Calculated properties

Crystal	Case	Theory	Remark	Result
SiBr4 adsorbed on Ru(0001), with a quarter layer of O in hcp hollows (2×2)	coverage 0.99 per nm², intact	vdW-DF2	at best metastable, as a reacted form is lower in r2SCAN+rVV10	closest bonding distance of adsorbate Si to surface O 1.70 Å
SiCl2 adsorbed on hydroxylated α-Al2O3(0001), with 15.3 bridging OH per nm²	coverage 0.73 per nm², intact	r²SCAN+rVV10	-	closest bonding distance of adsorbate Si to surface O 1.80 Å; shortest H-bond distance r(H···Cl), surface O-H donor 2.32 Å; maximum adsorption-induced Si–Cl bond length change 0.106 Å
SiH2I2 on hydroxylated wurtzite ZnO (10-10) with 3.0 on-top OH, 3.0 bridging OH and 3.0 co-adsorbed H2O molecules per nm²	non-dissociative adsorption, θ = 0.75 nm⁻²	r²SCAN+rVV10	at best metastable, as a reacted form is lower in r2SCAN+rVV10	closest bonding distance of adsorbate Si to surface O 1.68 Å; shortest H-bond distance r(H···I), surface O-H donor 2.59 Å; maximum adsorption-induced I–Si bond length change 0.354 Å; maximum adsorption-induced Si–H bond length change -0.011 Å